DFT-r2SCAN predicts that W2MgCaO8 (I-4) (remark: doubtful) has an average electron effective mass of 2.47 m_e.
MGGAC predicts that a (001) film of Bi4Pt2Rh (thickness ≈ 12 Å, indices referred to the ordered cell, Sb substituted for the outermost Bi) has a WF of 4.9 eV.
DFT-HSE06 gives the (101) surface of AmOCl (P4/nmm) (10.2 Å film) (remark: doubtful) an electron affinity (EA) of 3.5 eV.
HSEsol gives the (110) surface of CaSbO4 (P-1) (11.4 Å film) a calculated minimum direct band gap of 4.215 eV.